Simulation summary

HSE06 predicts that Na₂C₃O₇ (space group No. 5) has a magnetic moment per atom of 0.0 μB/atom.
r²SCAN+U predicts that MgMoO₆Se (space group No. 148) has a magnetic moment per atom of 0.0 μB/atom.
r2SCAN gives PbThO₃ (lead thorium oxide) (space group No. 221) a magnetic moment per atom of 0.0 μB/atom.
PBE predicts that YRhP (yttrium rhodium phosphide) (space group No. 189) has a magnetic moment per atom of 0.0 μB/atom.
r2SCAN gives Ba5(O2)4(OH)2 (space group P1) a magnetic moment per atom of 0.0 μB/atom.
r2SCAN predicts that Au₃P₃H₄ (space group No. 15) has a magnetic moment per atom of 0.0 μB/atom.
r²SCAN+rVV10 predicts that Rh3Te4 (space group R-3m) has a magnetic moment per atom of 0.0 μB/atom.
r2SCAN predicts that the Fe-Ni-Al compound FeNi₄Al₃ (space group No. 229) has a magnetic moment per atom of 0.0 μB/atom.
r²SCAN+rVV10 predicts that Rb4BeP2 (space group R-3m) has a magnetic moment per atom of 0.0 μB/atom.
r²SCAN+U gives K₂NbVCl₆ (potassium niobium vanadium chloride) (space group No. 12) a magnetic moment per atom of 0.0 μB/atom.
r2SCAN predicts that Cu₁₁O₆ (copper oxide) (space group No. 164) has a magnetic moment per atom of 0.0 μB/atom.
r2SCAN predicts that HgCa₆PoO₂ (space group No. 225) has a magnetic moment per atom of 0.0 μB/atom.
r2SCAN predicts that Rb2AuRhCl6 (space group Fm-3m) has a magnetic moment per atom of 0.0 μB/atom.
r²SCAN+U+rVV10 gives Cs₂RbMn₂F₉ (cesium rubidium manganese fluoride) (space group No. 5) (remark: the magnetic order is undecided) a magnetic moment per atom of 0.6 μB/atom.
r²SCAN+U gives CuNiF6 (space group P-1) a magnetic moment per atom of 0.1 μB/atom.
r²SCAN+rVV10 predicts that GaCs₂SbBr₆ (space group No. 225) has a magnetic moment per atom of 0.0 μB/atom.